Computed values

Ga2In5Sb7 (#22) by MS1 → D(E) averaged from about 0.4 eV below to about 0.4 eV above EF 0.423 states/eV per atom
D88 Zr5Si3, Ru substitutional on Zr (8-fold site), dopant: Ru, 10% by r2SCAN+SOC → D(E) averaged from about 0.4 eV below to about 0.4 eV above EF 0.530 states/eV per atom
CuSrP (#194) by DFT-PBEsol → D(E) averaged from about 0.4 eV below to about 0.4 eV above EF 0.166 states/eV per atom
TiCr2Mn (F-43m), neutral Cr-on-Ti antisite, 32-atom cell by HISS → D(E) averaged from about 0.4 eV below to about 0.4 eV above EF 0.533 states/eV per atom
FeCo2Si (#225), In substitutional on Fe, 1 out of 8 by DFT-r2SCAN → D(E) averaged from about 0.4 eV below to about 0.4 eV above EF 0.219 states/eV per atom, total spin magnetic moment of the cell 42.99 μB, maximum local spin moment 3.113 μB
Ti2MoC2Si (P63mc), Zr substituting for Ti (3-fold site), 1 in 16 by DFT-HSE06 → D(E) averaged from about 0.4 eV below to about 0.4 eV above EF 0.252 states/eV per atom
Sr4MnSnO8 (P4/mmm), N substituting for O (next to 1 Sn), 1 in 16 by DFT-PBEsol (remark: not the ground state) → D(E) averaged from about 0.4 eV below to about 0.4 eV above EF 0.253 states/eV per atom, total spin magnetic moment of the cell 5 μB, maximum local spin moment 2.476 μB
NiAg3La2 (#25) by DFT-PBEsol → D(E) averaged from about 0.4 eV below to about 0.4 eV above EF 0.706 states/eV per atom
AlRu4Nb2Ti (#166) by HISS → D(E) averaged from about 0.4 eV below to about 0.4 eV above EF 0.227 states/eV per atom
AlGaIn4Sb6 (#25) by DFT-r2SCAN (remark: doubtful) → D(E) averaged from about 0.4 eV below to about 0.4 eV above EF 0.433 states/eV per atom
AgPt2Se4 (#141), Pd substitutional on Pt, 1 out of 8 by HISS (remark: doubtful: this method may have relaxed the cell to another structure than the given one) → D(E) averaged from about 0.4 eV below to about 0.4 eV above EF 0.292 states/eV per atom
Ca2Au3Zn6 (P31m), neutral Zn vacancy (7-fold site), 33-atom cell by DFT-HSE06 → D(E) averaged from about 0.4 eV below to about 0.4 eV above EF 0.357 states/eV per atom
IrAl3 (P63/mmc), Pb substituting for Al (3-fold site), 16.7% Pb by HISS → D(E) averaged from about 0.4 eV below to about 0.4 eV above EF 0.238 states/eV per atom
Co3Fe5 (#166), Ru substitutional on Fe (next to 5 Co and 3 Fe), 1 out of 20 by r2SCAN+rVV10 → D(E) averaged from about 0.4 eV below to about 0.4 eV above EF 0.327 states/eV per atom, spin polarization P close to the Fermi level -13.24 %, total spin magnetic moment of the cell 75.75 μB, maximum local spin moment 3.026 μB
AlCu2Ni (#123), Ge substitutional on Al, 1 out of 8 by HISS → D(E) averaged from about 0.4 eV below to about 0.4 eV above EF 0.306 states/eV per atom
Hf7TiC6N2 (Cm), P substituting for N (site 2 of 2), 1 in 4 by r2SCAN+rVV10 → D(E) averaged from about 0.4 eV below to about 0.4 eV above EF 0.142 states/eV per atom
La3YSb4 (Cmmm), Sc substituting for Y, 1 in 4 by DFT-r2SCAN → D(E) averaged from about 0.4 eV below to about 0.4 eV above EF 0.120 states/eV per atom
Nb3TaTi3C7 (#160) by optB88-vdW → D(E) averaged from about 0.4 eV below to about 0.4 eV above EF 0.312 states/eV per atom
1T-TaS2 (P-3m1) by rev-vdW-DF2 → D(E) averaged from about 0.4 eV below to about 0.4 eV above EF 0.471 states/eV per atom
MoW5Ta2 (#55) by rev-vdW-DF2 → D(E) averaged from about 0.4 eV below to about 0.4 eV above EF 0.428 states/eV per atom
CrNb2Ta3C6 (#156) by AM05 → D(E) averaged from about 0.4 eV below to about 0.4 eV above EF 0.412 states/eV per atom, spin polarization P close to the Fermi level 15.92 %, maximum local spin moment 1.877 μB
Fe4MnTi (#216), Sc substitutional on Ti, 1 out of 4 by DFT-r2SCAN (remark: doubtful) → D(E) averaged from about 0.4 eV below to about 0.4 eV above EF 0.819 states/eV per atom, spin polarization P close to the Fermi level -16.81 %, total spin magnetic moment of the cell 44.97 μB, maximum local spin moment 3.639 μB
Mo2WTaSe8 (#8), neutral Mo-on-Se antisite defect (site 8 of 8), supercell of 24 atoms by DFT-r2SCAN → D(E) averaged from about 0.4 eV below to about 0.4 eV above EF 0.101 states/eV per atom
LaY2Ni4Zn2 (C2/m), Sc substituting for Y, 1 in 8 by r2SCAN+SOC → D(E) averaged from about 0.4 eV below to about 0.4 eV above EF 0.658 states/eV per atom
V2Zr3C5 (#166), neutral Zr monovacancy (site 1 of 2), supercell of 40 atoms by mBEEF → D(E) averaged from about 0.4 eV below to about 0.4 eV above EF 0.361 states/eV per atom
Au3PdMn2 (#65), neutral Mn monovacancy, supercell of 36 atoms by DFT-PBEsol → D(E) averaged from about 0.4 eV below to about 0.4 eV above EF 0.493 states/eV per atom, spin polarization P close to the Fermi level -0.54 %, total spin magnetic moment of the cell 4.371 μB, maximum local spin moment 4.064 μB
ZnTi4N2 (#63) by DFT-HSE06 → D(E) averaged from about 0.4 eV below to about 0.4 eV above EF 0.316 states/eV per atom
LaAuZn2Ge (I4mm), Ni substituting for Au, 1 in 5 by DFT-HSE06 → D(E) averaged from about 0.4 eV below to about 0.4 eV above EF 0.327 states/eV per atom
CoPtFe5Mn (#38) by DFT-PBEsol → D(E) averaged from about 0.4 eV below to about 0.4 eV above EF 0.867 states/eV per atom, spin polarization P close to the Fermi level 0.79 %, maximum local spin moment 2.876 μB
δ-chromium metal, substitutional Zr impurity (12-fold site), 1 out of 32 by DFT-r2SCAN → D(E) averaged from about 0.4 eV below to about 0.4 eV above EF 0.809 states/eV per atom
Zr3Nb2Sn3 (P63/mcm) by DFT-HSE06 → D(E) averaged from about 0.4 eV below to about 0.4 eV above EF 0.514 states/eV per atom
W7FeB4 (#74), pair in the middle configuration by DFT-PBEsol → D(E) averaged from about 0.4 eV below to about 0.4 eV above EF 0.584 states/eV per atom, spin polarization P close to the Fermi level -5.01 %, total spin magnetic moment of the cell 2.249 μB, maximum local spin moment 1.019 μB